Simulation summary

Task: estimate the PBE0-D3(BJ)/SMD//B3LYP-D4 result for the reaction of OH⁻ with Ge(OGeH3)2(GeH3)-GeH3 in water breaking the Ge-Ge bond (cluster model of Ge under native GeOx) (microsolvated by 3 extra waters, 1 mol/L etchant, associative route) (remark: this method missed its lab check; the change with temperature is unreliable; ωB97M-V's barriers for Ge and SiGe are far above those from measured etch rates).
Answer: log10 of the Eyring rate per bond in s⁻¹ (80 °C, 1 mol/L of etchant) 0.5

Q: What does PBE0-D3(BJ)/SMD//B3LYP-D4 give for the Si–C bond-breaking reaction of Si(OH)3-CH2Si(OH)3 (a cluster modeling SiC or SiCO) with HF2⁻ in water (microsolvated by 3 extra waters, 1 mol/L etchant, associative route) (remark: this method missed its lab check; the change with temperature is unreliable)?
A: The log10 of the Eyring rate per bond in s⁻¹ (80 °C, 1 mol/L of etchant) is -8.8.

Q: What does PBE0-D3(BJ)/SMD//B3LYP-D4 give for the aqueous cleavage of the Si-Si bond of SiF3-SiF3 (a cluster model of silicon) by F⁻ (3 further explicit waters, etchant at 1 mol/L, associative path) (remark: this method missed its lab check; the change with temperature is unreliable)?
A: The log10 of the Eyring rate per bond in s⁻¹ (80 °C, 1 mol/L of etchant) is 5.0.

Task: estimate the PBE0-D3(BJ)/SMD//B3LYP-D4 result for the reaction of the HF2⁻ anion with In(OH)2(H2O)–OIn(OH)2(H2O) (model compound for In2O3) that cleaves the In–O linkage in water (with 3 extra explicit water molecules and 1 M etchant, route where the new group first attaches to the metal) (remark: this method missed its lab check; the change with temperature is unreliable; the metal has fewer neighbors than in many solids, so may react far more easily than its film; the metal may hold too few waters; ωB97M-V's barriers on metals are below measured ones; forms with a further bridge, which can be much lower, were left out).
Answer: log10 of the Eyring rate per bond in s⁻¹ (80 °C, 1 mol/L of etchant) 7.4

Task: estimate the r2SCAN-D4/SMD//B3LYP-D4 result for the hydrolysis of the Si–F bond of Si(OH)3-F in water (no added explicit waters, c(etchant) = 1 mol dm⁻³, via an associative pathway) (remark: this method missed its lab check; the change with temperature is unreliable).
Answer: log10 of the Eyring rate per bond in s⁻¹ (80 °C, in pure water) -6.7 and log10 of the Eyring rate per bond in s⁻¹ (160 °C, in pure water) -4.0

Q: What does r2SCAN-D4/SMD//B3LYP-D4 give for Hf–O bond cleavage by H3PO4 in the hafnium silicate cluster model Hf(OH)3-OSi(OH)3 in aqueous solution (with 3 extra explicit water molecules and 1 M etchant, route where the new group first attaches to the metal) (remark: this method missed its lab check; the change with temperature is unreliable; the metal has fewer neighbors than in many solids, so may react far more easily than its film; the metal may hold too few waters; ωB97M-V's barriers on metals are below measured ones; forms with a further bridge, which can be much lower, were left out)?
A: The log10 of the Eyring rate per bond in s⁻¹ (80 °C, 1 mol/L of etchant) is 5.1.

Task: estimate the ωB97M-V/C-PCM//B3LYP-D4 result for aqueous F⁻ attack breaking the Si-O bond of Si(CF3)(OH)2-OSiH3 (cluster model of a low-k dielectric film or a silane monolayer) (microsolvated by 3 extra waters, 1 mol/L etchant, associative route) (remark: this method missed its lab check; the change with temperature is unreliable).
Answer: log10 of the Eyring rate per bond in s⁻¹ (80 °C, 1 mol/L of etchant) 2.0

Q: What does LC-ωPBE-D3(BJ)/SMD//B3LYP-D4 give for the aqueous cleavage of the Si-O bond of Si(CH=CH2)(CH3)2-OSiH3 (a cluster model of a silylated oxide or low-k film) by OH⁻ (microsolvated by 3 extra waters, 1 mol/L etchant, associative route) (remark: this method missed its lab check; the change with temperature is unreliable)?
A: The log10 of the Eyring rate per bond in s⁻¹ (80 °C, 1 mol/L of etchant) is 0.7.

Q: What does r2SCAN-D4/SMD//B3LYP-D4 give for the cleavage of the Si-O bond of SiH2(SiH3)-OH, a cluster model of silicon, by H₂O in aqueous solution (extra explicit H2O: 3, medium: pure water, mechanism: associative) (remark: this method missed its lab check; the change with temperature is unreliable)?
A: The log10 of the Eyring rate per bond in s⁻¹ (80 °C, in pure water) is -0.6 and the log10 of the Eyring rate per bond in s⁻¹ (160 °C, in pure water) is 0.3.

Q: What does ωB97M-V/C-PCM//B3LYP-D4 give for the aqueous cleavage of the Si-H bond of SiH(GeH3)F-H (a cluster model of SiGe) by OH⁻ (3 further explicit waters, etchant at 1 mol/L, associative path) (remark: this method missed its lab check; the change with temperature is unreliable; rough, as its top isn't a saddle)?
A: The log10 of the Eyring rate per bond in s⁻¹ (80 °C, 1 mol/L of etchant) is 5.1.

Q: What does r2SCAN-D4/SMD//B3LYP-D4 give for the wet-etch step cleaving the Si-H bond of SiH2(GeH3)-H (SiGe cluster model) with HF2⁻ and NH4⁺ in water (explicit solvation by 3 extra waters, 1 molar etchant in preassociated form, associative channel) (remark: this method missed its lab check; the change with temperature is unreliable)?
A: The log10 of the Eyring rate per bond in s⁻¹ (80 °C, 1 mol/L of preassociated etchant) is 1.1.

Task: estimate the LC-ωPBE-D3(BJ)/SMD//B3LYP-D4 result for aqueous Ge–Ge hydrolysis of the germanium model cluster GeH2(GeH3)–GeH3 (1 further explicit water, in pure water, direct path with no adduct) (remark: this method missed its lab check; the change with temperature is unreliable; a lower path may exist; ωB97M-V's barriers for Ge and SiGe are far above those from measured etch rates).
Answer: log10 of the Eyring rate per bond in s⁻¹ (80 °C, in pure water) -19.1 and log10 of the Eyring rate per bond in s⁻¹ (160 °C, in pure water) -14.3

Task: estimate the ωB97M-V/C-PCM//B3LYP-D4 result for the aqueous cleavage of the Si-H bond of Si(OH)-H on an edge of a ten-atom cage cut from silicon and capped with H, as on a (100) face (a cluster model of silicon) by HF2⁻ with NH4⁺ (3 further explicit waters, etchant at 1 mol/L, its parts already together, direct path with no adduct) (remark: this method missed its lab check; the change with temperature is unreliable).
Answer: log10 of the Eyring rate per bond in s⁻¹ (80 °C, 1 mol/L of preassociated etchant) -4.2

Q: What does ωB97M-V/SMD//B3LYP-D4 give for the aqueous cleavage of the Hf-O bond of Hf(OH)3-OTi(OH)3 (a cluster model of doped or mixed HfO2) by F⁻ (with 3 extra explicit water molecules and 1 M etchant, route where the new group first attaches to the metal) (remark: this method missed its lab check; the change with temperature is unreliable; the metal has fewer neighbors than in many solids, so may react far more easily than its film; the metal may hold too few waters; ωB97M-V's barriers on metals are below measured ones; forms with a further bridge, which can be much lower, were left out)?
A: The log10 of the Eyring rate per bond in s⁻¹ (80 °C, 1 mol/L of etchant) is 3.8.

Task: estimate the LC-ωPBE-D3(BJ)/SMD//B3LYP-D4 result for the cleavage of the Ga–N bond by HCl in water for the GaF2(H2O)-NHGa(OH)2(H2O) cluster model of GaN (3 more waters included explicitly, 1 mol dm⁻³ etchant with its components already associated, metal first takes up the new ligand) (remark: this method missed its lab check; the change with temperature is unreliable; the metal has fewer neighbors than in many solids, so may react far more easily than its film; the metal may hold too few waters; ωB97M-V's barriers on metals are below measured ones; forms with a further bridge, which can be much lower, were left out).
Answer: log10 of the Eyring rate per bond in s⁻¹ (80 °C, 1 mol/L of preassociated etchant) 2.6

Q: What does ωB97M-V/C-PCM//B3LYP-D4 give for the aqueous cleavage of the Si-O bond of Si-OH at a corner of the cage Si4O6, whose other corners bear H (a cluster model of SiO2) by water (3 further explicit waters, in pure water, associative path) (remark: this method missed its lab check; the change with temperature is unreliable)?
A: The log10 of the Eyring rate per bond in s⁻¹ (80 °C, in pure water) is 2.9 and the log10 of the Eyring rate per bond in s⁻¹ (160 °C, in pure water) is 3.1.

Q: What does LC-ωPBE-D3(BJ)/SMD//B3LYP-D4 give for Si-Si scission by F⁻(aq) (Si model cluster: Si(OH)3-SiH2SiH3) (microsolvated by 3 extra waters, 1 mol/L etchant, associative route) (remark: this method missed its lab check; the change with temperature is unreliable)?
A: The log10 of the Eyring rate per bond in s⁻¹ (80 °C, 1 mol/L of etchant) is 2.2.

Task: estimate the ωB97M-V/C-PCM//B3LYP-D4 result for the NH3-promoted aqueous-phase hydrolysis of the Si-N linkage in the Si(CH2SiH3)(OH)2-NHSiH3 cluster representing SiCN (microsolvated by 3 extra waters, 1 mol/L etchant, associative route) (remark: this method missed its lab check; the change with temperature is unreliable; ωB97M-V's Si-N barriers are far below those from measured etch rates).
Answer: log10 of the Eyring rate per bond in s⁻¹ (80 °C, 1 mol/L of etchant) -0.5

Task: estimate the DLPNO-CCSD(T)/CBS//B3LYP-D4 plus ωB97M-V/SMD solvation result for the aqueous cleavage of the Si-Cl bond of Si(SiH3)3-Cl (a cluster model of silicon after a halogen's etch) by OH⁻ (2 further explicit waters, etchant at 1 mol/L, direct path with no adduct) (remark: this method missed its lab check; the change with temperature is unreliable; rough, as its top isn't a saddle).
Answer: log10 of the Eyring rate per bond in s⁻¹ (80 °C, 1 mol/L of etchant) 6.0

Q: What does LC-ωPBE-D3(BJ)/SMD//B3LYP-D4 give for the aqueous cleavage of the Ge-Ge bond of Ge(OH)2F-GeH3 (a cluster model of germanium) by water (3 further explicit waters, in pure water, associative path) (remark: this method missed its lab check; the change with temperature is unreliable; ωB97M-V's barriers for Ge and SiGe are far above those from measured etch rates)?
A: The log10 of the Eyring rate per bond in s⁻¹ (80 °C, in pure water) is -14.4 and the log10 of the Eyring rate per bond in s⁻¹ (160 °C, in pure water) is -11.0.

Task: estimate the PBE0-D3(BJ)/SMD//B3LYP-D4 result for the cleavage of the W–O bond by NH3 in water for the WO2(OH)-OWO2OH cluster model of WO3 (with 3 extra explicit water molecules and 1 M etchant, route where the new group first attaches to the metal) (remark: this method missed its lab check; the change with temperature is unreliable; the metal has fewer neighbors than in many solids, so may react far more easily than its film; the metal may hold too few waters; ωB97M-V's barriers on metals are below measured ones; forms with a further bridge, which can be much lower, were left out).
Answer: log10 of the Eyring rate per bond in s⁻¹ (80 °C, 1 mol/L of etchant) 3.3

Q: What does r2SCAN-D4/SMD//B3LYP-D4 give for the aqueous reaction SiF3-NHSiH3 + OH⁻ (Si–N scission, SiN_x cluster model) (no added explicit waters, c(etchant) = 1 mol dm⁻³, via an associative pathway) (remark: this method missed its lab check; the change with temperature is unreliable; with so few waters the barrier may be far off; ωB97M-V's Si-N barriers are far below those from measured etch rates)?
A: The log10 of the Eyring rate per bond in s⁻¹ (80 °C, 1 mol/L of etchant) is -2.6.

Q: What does ωB97M-V/C-PCM//B3LYP-D4 give for the aqueous cleavage of the Hf-O bond of Hf(OH)3-OZr(OH)3 (a cluster model of doped or mixed HfO2) by F⁻ (with 3 extra explicit water molecules and 1 M etchant, route where the new group first attaches to the metal) (remark: this method missed its lab check; the change with temperature is unreliable; the metal has fewer neighbors than in many solids, so may react far more easily than its film; the metal may hold too few waters; ωB97M-V's barriers on metals are below measured ones; forms with a further bridge, which can be much lower, were left out)?
A: The log10 of the Eyring rate per bond in s⁻¹ (80 °C, 1 mol/L of etchant) is 3.4.

Task: estimate the ωB97M-V/C-PCM//B3LYP-D4 result for the wet chemical oxidation of the In-As bond in InAs (cluster model In(OH)2(H2O)-AsH2) by aqueous Cl2 (3 additional explicit water molecules, 1 M etchant, stepwise oxidation) (remark: this method missed its lab check; the change with temperature is unreliable; another path, with a much lower barrier, may be taken instead; rough, as its top isn't a saddle; the metal has fewer neighbors than in many solids, so may react far more easily than its film; the metal may hold too few waters; ωB97M-V's barriers on metals are below measured ones).
Answer: log10 of the Eyring rate per bond in s⁻¹ (80 °C, 1 mol/L of etchant) 11.7